{"formula": "BeMg3N2O", "sg": "#123", "xc": "r2SCAN", "volumetric mass density [g cm⁻³]": 2.923, "mean NN distance [Å]": 1.829, "lattice parameter a [Å]": 3.076, "c lattice constant [Å]": 7.559, "average distance from the Mg site to its first coordination shell [Å]": 2.171}